First-principles data

[DFT (r2SCAN)] base-centered orthorhombic (BCO) TiNi, partner: Cu(001), face: (0 1 0): W_adh with Cu(001) (DFT, r²SCAN) = 2.94 J/m², adhesion-to-cohesion ratio for contact with copper (001) at the r²SCAN level = 0.841, interfacial energy with Cu(001) (r2SCAN) = 0.68 J/m²
[DFT (r2SCAN)] Nb4V2Si5 (Ibam): W_adh with Cu(001) (DFT, r²SCAN) = 3.02 J/m², adhesion-to-cohesion ratio for contact with copper (001) at the r²SCAN level = 0.865